| Formula | Symmetry | System | Functional | Remark | Result |
|---|---|---|---|---|---|
| TiMn5Ge2 | P-4m2 | at 12 GPa | LAK | doubtful | near-Fermi-level density of states (DOS, window half-width ≈ 0.2 eV) 0.869 states/eV per atom; spin polarization near the Fermi level -12.83 %; highest spin moment of any atom 2.535 μ_B |
| cubic Fe1 Mo3 | Pm3̄n | on the lattice of V3Fe | HSE | doubtful | near-Fermi-level density of states (DOS, window half-width ≈ 0.2 eV) 0.458 states/eV per atom |
| T′-phase lanthanum cuprate | - | +5.4% shear strain between [001] and [110] | WC | - | near-Fermi-level density of states (DOS, window half-width ≈ 0.2 eV) 0.127 states/eV per atom; strain-induced change in total energy 6.162 meV per atom; shearing stress (τ) 2.585 GPa |
| ZnHgSSe | P2/m | - | HSE | - | near-Fermi-level density of states (DOS, window half-width ≈ 0.2 eV) 0.191 states/eV per atom |
| InB4P3Sb2 | R3m | - | rev-vdW-DF2 | - | near-Fermi-level density of states (DOS, window half-width ≈ 0.2 eV) 0.099 states/eV per atom |
| cubic AlTe (aluminum monotelluride) | Fm3̄m | - | HSE | - | near-Fermi-level density of states (DOS, window half-width ≈ 0.2 eV) 0.386 states/eV per atom; average electron speed at the Fermi level 11.20 10⁵ m/s |
| monoclinic Al1 Co4 Cu3 | Cm | - | GGA-PBEsol | - | near-Fermi-level density of states (DOS, window half-width ≈ 0.2 eV) 0.996 states/eV per atom; spin polarization near the Fermi level -58.22 %; highest spin moment of any atom 1.477 μ_B |
| Sn3Te4 | R-3m | +1.5% biaxial strain in the (0001) plane | LAK | - | near-Fermi-level density of states (DOS, window half-width ≈ 0.2 eV) 0.206 states/eV per atom |
| tetragonal Co3 Pd2 | P4/mmm | - | LDA (VWN) | - | near-Fermi-level density of states (DOS, window half-width ≈ 0.2 eV) 1.257 states/eV per atom; spin polarization near the Fermi level -73.01 %; highest spin moment of any atom 1.890 μ_B |
| tetragonal Ag1 Ni1 Pd6 | P4/mmm | -0.5% uniaxial strain along [001] | vdW-DF2 | - | near-Fermi-level density of states (DOS, window half-width ≈ 0.2 eV) 1.442 states/eV per atom; spin polarization near the Fermi level -38.67 %; highest spin moment of any atom 0.733 μ_B |
| orthorhombic Al3 Co1 Hf1 Ni2 Zr2 | Amm2 | -1% biaxial strain in the (001) plane | HSE | - | near-Fermi-level density of states (DOS, window half-width ≈ 0.2 eV) 0.452 states/eV per atom; strain-induced change in total energy 1.323 meV per atom; mean in-plane stress σ∥ (positive = tensile) -1.989 GPa |
| tetragonal Al1 Ba1 In2 Mn1 | P4/mmm | - | optB86b-vdW+U | - | near-Fermi-level density of states (DOS, window half-width ≈ 0.2 eV) 0.451 states/eV per atom |
| rhombohedral B2 Ba1 O6 Sc1 | R3̄ | +1% uniaxial strain along [1-100] | DFT-LDA | - | near-Fermi-level density of states (DOS, window half-width ≈ 0.2 eV) 0.498 states/eV per atom |
| Cd3Sn2Se2Te3 | C2/m | - | r²SCAN | - | near-Fermi-level density of states (DOS, window half-width ≈ 0.2 eV) 0.078 states/eV per atom; Voigt–Reuss–Hill shear modulus 21.82 GPa; Young's modulus (Voigt–Reuss–Hill average) 55.53 GPa; polycrystalline Poisson's ratio ν (Hill average) 0.272; speed of sound (longitudinal, polycrystalline) 3.242 km s⁻¹; vt (polycrystal) 1.813 km s⁻¹ |
| tetragonal Fe5 Pt3 | I4̄m2 | - | MS1 | - | near-Fermi-level density of states (DOS, window half-width ≈ 0.2 eV) 0.618 states/eV per atom; spin polarization near the Fermi level -62.17 %; highest spin moment of any atom 3.123 μ_B |
| Ti2Nb3Ru5 | P4/mmm | +1.5% shear strain between [001] and [110] | GGA-PBEsol | - | near-Fermi-level density of states (DOS, window half-width ≈ 0.2 eV) 0.913 states/eV per atom; strain-induced change in total energy 0.845 meV per atom; shearing stress (τ) 1.247 GPa |